DFT results

With r2SCAN+rVV10, we obtain for Rb₃Al₂As₃ (P2₁/m) a m_e* (DOS) of 0.32 m₀, an effective density of states at the conduction band edge at 300 K of 4.5e+18 cm^-3, an E_CB2 − E_CB1 of 0.15 eV, an effective hole mass of 1.4 m₀, a valence-band density-of-states effective mass of 2.3 m₀ and a VB effective density of states at 300 K of 8.9e+19 cm^-3.

With r2SCAN+rVV10, we obtain for CsKTl2Cl8 (I-4) a first-neighbor distance r(Tl–Cl) of 2.46 Å, a first-neighbor distance r(K–Cl) of 3.23 Å and a first-neighbor distance r(Cs–Cl) of 3.39 Å.